Simulation summary

cubic IrSiTa (F-43m, no. 216)
functional: rev-vdW-DF2
formation energy: -0.69 eV per atom